DFT results

Task: estimate the r2SCAN+rVV10 result for SiTe3 (R3, #146).
Answer: calculated band gap 0.45 eV

Task: estimate the the learned potential PET-MAD, at its own relaxed structure and not DFT's result for Sc2Se3 (C2/c, #15).
Answer: MLIP-relaxed volume 24.15 Å3/atom, formation energy ΔE_f with structures relaxed and evaluated by a machine-learned interatomic potential -1.940 eV per atom and ΔE_MLIP vs. competing phases (all phases MLIP-relaxed) 39 meV/atom

Q: What does r2SCAN+rVV10 give for LiCuTe (P63mc)?
A: The ρ_calc is 5.90 g/cm³, the decomposition energy ΔE_d (compound minus competing phases) is 32 meV/atom and the atomization energy per atom is 3.33 eV per atom.

Q: What does r2SCAN+U give for Bi2NiMnO6 (R3)?
A: The net magnetic moment μ is 0.50 μB per atom.
Experiment gives Bi2NiMnO6 (monoclinic double perovskite, C2) a saturation moment per atom of 0.41 μB (ceramic, 5 K, magnetic hysteresis loop).

Task: estimate the r2SCAN meta-GGA result for Li2Zr2IrPtAlSn(11-20) surface (R3m, #160).
Answer: surface energy σ 1.76 J/m^2

Task: estimate the r2SCAN meta-GGA result for V6InGa (P4/mmm, #123).
Answer: net magnetic moment μ 0.00 μB per atom

Task: estimate the r2SCAN+rVV10 result for Sc2Ge2SeF13 (P-1, #2).
Answer: K_0 34 GPa

Task: estimate the DFT (PBEsol) result for Co4AgZn5 (C2221, #20).
Answer: net magnetic moment μ 0.49 μB per atom